At the HSEsol level, NaAuTe (space group F-43m, #216) shows a computed band gap of 0.00 eV.
According to SOGGA, RuCu3Al4 (space group P4/mmm) has a computed band gap of 0.00 eV.
According to vdW-DF3-opt2, HfTiCu (space group P4/nmm, #129) has a computed band gap of 0.00 eV.
At the r2SCAN+rVV10 level, SrMgTiPt2 (space group I-4m2) shows a computed band gap of 0.00 eV.
At the r2SCAN+rVV10 level, ordered FeAl₀.₅Ga₁.₅ (space group C2, #5) shows a computed band gap of 0.00 eV.
According to HSE12s, ZrTa2C (space group C2/m) has a computed band gap of 0.00 eV.
At the SOGGA level, MgZrZnSn (space group Pmmm, #47) shows a computed band gap of 0.00 eV.
According to HSE, SrMg₂N₂ (space group P-3m1, #164) (+1.5% uniaxial deformation along [1-100], cell otherwise fixed) has a computed band gap of 2.78 eV.